Calculated properties

[HSE] m-hafnium(IV) oxide, Ba atom occupying a Hf lattice site neighboring a Ta atom occupying a Hf lattice site, charge -2, spin 1/2, about C1 symmetry, nucleus: O with 1 Ta at 2.06 Å and 2 Hf at 2.08 to 2.14 Å, 2.06 Å from the atom with the most spin: isotropic ¹⁷O hyperfine coupling a = 3.70 MHz, axial ¹⁷O hyperfine coupling b (A∥ = a + 2b) = -3.51 MHz, quadrupole coupling eQVzz/h of ¹⁷O = 2.06 MHz, field-gradient asymmetry η = 0.83, net spin on the atom (in its Voronoi cell) = 0.037 electrons, net p spin on the atom (in its PAW sphere) = 0.004 electrons
[HSE] monoclinic zirconium(IV) oxide (P2₁/c), Rh atom occupying a Zr lattice site, charge 0, spin 1/2, about C1 symmetry, nucleus: O with 1 Rh at 2.08 Å and 3 Zr at 2.18 to 2.30 Å, 2.08 Å from the atom with the most spin: isotropic ¹⁷O hyperfine coupling a = -6.52 MHz, axial ¹⁷O hyperfine coupling b (A∥ = a + 2b) = -6.90 MHz, quadrupole coupling eQVzz/h of ¹⁷O = -3.69 MHz, field-gradient asymmetry η = 0.39, net spin on the atom (in its Voronoi cell) = 0.035 electrons, net s spin on the atom (in its PAW sphere) = 0.001 electrons